Compound & System & Method & Electron work function [eV] \\
\hline
FePt2Au & (11-20) film, about 8 Å thick, with Ag for the outermost Au & HSE & 4.5 \\